Calculated properties

[HSE06] AgGaSO in Pc, P1 site ordering, fraction of unlike pairs = 50%: onset of strong absorption (10 per μm) = 3.257 eV, reflectance at 589 nm = 18.69 %, refractive index at 589 nm = 2.522, refractive index at 193 nm = 2.426, extinction coefficient at 193 nm = 1.210
[PBEsol] InAlO₃ in R3c, (0001)-plane biaxial strain: -0.5%: calculated smallest direct gap = 2.470 eV
[PBEsol] Au₂CdSiS₄ in Pmn2₁: mean electron mass = 0.44 m_e
[HSE06+D3] TiBr2Cl in Amm2, +1% biaxial strain in the (100) plane, other dimensions held: calculated smallest direct gap = 1.716 eV, energy relative to the unstrained cell = 0.330 meV/atom, mean in-plane stress, positive in tension = 0.199 GPa
[vdW-DF2] Pb₇Se₃Te₄ in R3̄m: calculated band gap = 0.76 eV
[r2SCAN] Sr₂Ca₃Ni₂ in C2/m: energy of formation = 0.05 eV/atom
[r2SCAN] Ni₃Pd₃InSn in Pm: volume = 14.4 Å³/atom
[r2SCAN] Sr₄Ir₄Ga₂SiGe in I4mm, ε_[100] = +1.2%, uniaxial: volume = 23.4 Å³/atom
[r2SCAN] Be₂PN₃ in Cmc2₁: volume = 7.8 Å³/atom
[r2SCAN] MgIn₂Se₂S₂ in C2 (remark: doubtful): hole mass (harmonic mean over directions) = 0.536 m_e
[LDA] cadmium(II) sulfide in R3m: mean electron mass = 0.12 m_e; vs experiment: CdS (P63mc): electron mass 0.2 m_e (300 K)
[PBEsol+DMFT] B2 VRu in Pm-3m, at 12 GPa: largest lasting moment of a d shell in the paramagnet = 0.399 μB, largest instantaneous moment of a d shell = 1.867 μB, mass enhancement of the quasiparticles = 1.339